First-principles data

Formula, Symmetry, Case, Theory, Result
triclinic Ba₃SrCa₄Sn₂Si₂, #1, 2 + 2 superlattice, PBEsol, ΔE_f -0.57 eV/atom
Ti2TaNbC3, P21/m, 2 + 2 superlattice, r2SCAN, V/N 12.0 Å3/atom
tetragonal HfTiInGa, #99, -, PBEsol+DMFT, max. long-lived d moment (PM state) 0.310 μB; largest instantaneous d-electron local moment 1.659 μB; quasiparticle mass renormalization 1.205
monoclinic Rb₂Al₂BiAsH₂, #7, 2 + 2 superlattice, TASK, electron effective mass 0.17 m_e